DFT results

r²SCAN predicts that LiYAg2Sb2 (P-3m1) has a magnetization M of 0.00 μB per atom.
r²SCAN predicts that Lu₃₁SbO₃₂(O₂)₁₆ (Cm, No. 8) has a formation energy of -3.12 eV/atom.
r²SCAN predicts that W (Im-3m) (no spin) has a formation energy of 0.00 eV/atom.
r²SCAN predicts that Fe₃Pd₁₃ (Im3̄m, No. 229) has a formation energy of -0.13 eV/atom.
HSEsol gives ordered AgGa₀.₅Al₀.₅Se₂ (I4̄, No. 82) a mean atomic volume of 24.1 A^3/atom.
r²SCAN gives Co₅Ni (P6̄2m, No. 189) a mean atomic volume of 10.6 A^3/atom.
r²SCAN predicts that the (101̄) surface of La₂WN₃ (C2/m, No. 12) has a workfunction of 2.06 eV.
r²SCAN gives the (111) surface of Nb₆AuSb (Pm3̄, No. 200) an E_surf of 1.97 J m⁻².